Computed values

We ran r2SCAN+rVV10 on neutral titanium on the molybdenum site (TiMo) (next to 2 Co, 10 Mo and 2 Ti) in TiMo6Co (C2/m) (24-atom simulation cell, with respect to the elemental phases) (remark: doubtful: it includes the strain energy of another functional's geometry) and found that its defect formation energy is -0.51 eV.

When neutral nitrogen at an interstitial site (N(i)) in MgZrGa2 (P4/mmm) (32-atom simulation cell, with respect to the elemental phases) is calculated with LDA (remark: doubtful: it includes the strain energy of another functional's geometry), the defect formation energy is -1.36 eV.

When neutral zinc on the rhodium site (ZnRh) in RhZn7 (Fm-3m) (32-atom supercell, Zn-rich conditions) is calculated with PBEsol, the defect formation energy is 0.21 eV.

We ran OFR2 on a neutral missing zirconium atom (VZr) in Hf2ZrIrAu2Al3 (Amm2) (36-atom simulation cell, with respect to the elemental phases) (remark: doubtful: it includes the strain energy of another functional's geometry) and found that its defect formation energy is 3.59 eV.

We ran HSE06 on a neutral zinc self-interstitial (Zn(i)) in Ba3Mg2Zn (P4/mmm) (24-atom simulation cell, with respect to the elemental phases) (remark: doubtful: it includes the strain energy of another functional's geometry) and found that its defect formation energy is 0.52 eV.

We ran HSE06 on neutral copper on the platinum site (CuPt) (site 3 of 4) in WPt9Cu2 (P4/mmm) (48-atom simulation cell, with respect to the elemental phases) (remark: doubtful: it includes the strain energy of another functional's geometry) and found that its defect formation energy is 0.04 eV.

We ran rVV10 on neutral sulfur on the tungsten site (SW) in ordered W0.5Mo0.5S2 (P-6m2) (24-atom simulation cell, with respect to the elemental phases) and found that its defect formation energy is 5.44 eV.

When a neutral Sr interstitial in Sr3PbTe4 (P4/mmm) (32-atom cell, from the pure elements) is calculated with r2SCAN-L (remark: doubtful: it includes the strain energy of another functional's geometry), the defect formation energy is -0.40 eV.